Simulation summary

G0W0 from r2SCAN (with r2SCAN's spin-orbit coupling added) gives scheelite strontium tungstate [I41/a] a calculated direct bandgap Eg,dir (G0W0 with SOC) of 7.01 eV and a calculated G0W0+SOC direct–fundamental gap difference of 0.00 eV.
G0W0 from r2SCAN (with r2SCAN's spin-orbit coupling added) gives ordered Cd0.25Zn0.75Se [P-43m] a calculated direct bandgap Eg,dir (G0W0 with SOC) of 2.25 eV and a calculated G0W0+SOC direct–fundamental gap difference of 0.00 eV.
G0W0 from r2SCAN (with r2SCAN's spin-orbit coupling added) predicts that CuAu-ordered GaAs0.5P0.5 [P-4m2] has a calculated direct bandgap Eg,dir (G0W0 with SOC) of 2.01 eV and a calculated G0W0+SOC direct–fundamental gap difference of 0.04 eV.
G0W0 from r2SCAN (with r2SCAN's spin-orbit coupling added) predicts that LaTlS2 [R-3m] has a calculated direct bandgap Eg,dir (G0W0 with SOC) of 3.28 eV and a calculated G0W0+SOC direct–fundamental gap difference of 0.35 eV.